{"formula": "gas-phase dissociative electron attachment e⁻ + As(SMe)3 → As(SMe)2⁻ + SMe", "xc": "PBE0-D3(BJ)//ωB97X-D3(BJ)", "remark": "not checked against measurements", "thermodynamic energy threshold E_thr at 0 K [eV]": 0.77}
{"formula": "the gas-phase dissociative electron attachment e⁻ + Ti(vinyl)(NMe2)3 → Ti(NMe2)3⁻ + C2H3", "xc": "PBE0-D3(BJ)//ωB97X-D3(BJ)", "remark": "not checked against measurements; a ground state's spin is unsure", "thermodynamic energy threshold E_thr at 0 K [eV]": 2.99}
{"formula": "the gas-phase dissociative ionization e⁻ + Zr(SiMe3)(OMe)3 → Zr(OMe)3⁺ + SiMe3 + 2 e⁻", "xc": "PBE0-D3(BJ)//ωB97X-D3(BJ)", "remark": "not checked against measurements", "thermodynamic energy threshold E_thr at 0 K [eV]": 8.33}
{"formula": "gas-phase dissociative ionization e⁻ + MoOCl(OiPr) → MoCl(OiPr) + O⁺ + 2 e⁻", "xc": "CCSD(T)//ωB97X-D3(BJ)", "remark": "not checked against measurements; some of this molecule's thresholds have a large triples correction", "thermodynamic energy threshold E_thr at 0 K [eV]": 20.37}
{"formula": "gas-phase dissociative ionization e⁻ + MnCp(CO)2(OH2) → Mn(CO)2(OH2) + Cp⁺ + 2 e⁻", "xc": "PBE0-D3(BJ)//ωB97X-D3(BJ)", "remark": "not checked against measurements; the double hybrid and the other functionals disagree", "thermodynamic energy threshold E_thr at 0 K [eV]": 11.78}
{"formula": "gas-phase dissociative ionization e⁻ + IrCp(vtms) → Ir(vtms) + Cp⁺ + 2 e⁻", "case": "vtms: vinyltrimethylsilane", "xc": "ωB97M-V//ωB97X-D3(BJ)", "remark": "not checked against measurements", "thermodynamic energy threshold E_thr at 0 K [eV]": 12.57}
{"formula": "the gas-phase ion-pair formation e⁻ + Si(OMe)3(Me-amd) → Si(OMe)2(Me-amd)⁺ + OCH3⁻ + e⁻", "case": "Me-amd: N,N'-dimethylacetamidinato", "xc": "r2SCAN-D4//ωB97X-D3(BJ)", "remark": "not checked against measurements", "thermodynamic energy threshold E_thr at 0 K [eV]": 7.42}
{"formula": "gas-phase ion-pair formation e⁻ + Co(MeCp)(C4H6) → Co(MeCp)⁻ + 1,3-C4H6⁺ + e⁻", "case": "ligand: butadiene", "xc": "B2GP-PLYP-D3(BJ)//ωB97X-D3(BJ)", "remark": "not checked against measurements; the double hybrid and the other functionals disagree", "thermodynamic energy threshold E_thr at 0 K [eV]": 11.54}
{"formula": "the gas-phase dissociative ionization e⁻ + CrCp(CO)(NO) → Cr(CO)(NO) + Cp⁺ + 2 e⁻", "xc": "B2GP-PLYP-D3(BJ)//ωB97X-D3(BJ)", "remark": "not checked against measurements", "thermodynamic energy threshold E_thr at 0 K [eV]": 11.68}
{"formula": "gas-phase dissociative electron attachment e⁻ + YH(NEtMe)2 → YH(NEtMe)⁻ + NEtMe", "xc": "ωB97M-V//ωB97X-D3(BJ)", "remark": "not checked against measurements", "thermodynamic energy threshold E_thr at 0 K [eV]": 2.99}
{"formula": "the gas-phase ion-pair formation e⁻ + Co(CO)2(NO)(NMe3) → Co(CO)2(NO)⁻ + NMe3⁺ + e⁻", "xc": "r2SCAN-D4//ωB97X-D3(BJ)", "remark": "not checked against measurements", "thermodynamic energy threshold E_thr at 0 K [eV]": 6.71}
{"formula": "gas-phase dissociative ionization e⁻ + NbHEt4 → NbEt4⁺ (rearranged) + H + 2 e⁻", "xc": "ωB97M-V//ωB97X-D3(BJ)", "remark": "not checked against measurements", "thermodynamic energy threshold E_thr at 0 K [eV]": 8.08}
{"formula": "gas-phase dissociative ionization e⁻ + Pt(vtms)(CO)2 → Pt(vtms)(CO)⁺ + CO + 2 e⁻", "case": "vtms: vinyltrimethylsilane", "xc": "ωB97M-V//ωB97X-D3(BJ)", "remark": "not checked against measurements; far from the other functionals", "thermodynamic energy threshold E_thr at 0 K [eV]": 9.10}
{"formula": "gas-phase dissociative ionization e⁻ + MgCp(NHtBu) → MgCp + NHtBu⁺ (rearranged) + 2 e⁻", "xc": "B2GP-PLYP-D3(BJ)//ωB97X-D3(BJ)", "remark": "not checked against measurements", "thermodynamic energy threshold E_thr at 0 K [eV]": 8.23}
{"formula": "the gas-phase ion-pair formation e⁻ + Sn(tBu)(NMe2)2 → Sn(tBu)(NMe2)⁻ + NMe2⁺ (rearranged) + e⁻", "xc": "ωB97M-V//ωB97X-D3(BJ)", "remark": "not checked against measurements", "thermodynamic energy threshold E_thr at 0 K [eV]": 6.30}
{"formula": "gas-phase dissociative electron attachment e⁻ + GaCpCl2 → GaCpCl⁻ (rearranged) + Cl", "xc": "CCSD(T)//ωB97X-D3(BJ)", "remark": "not checked against measurements", "thermodynamic energy threshold E_thr at 0 K [eV]": 1.27}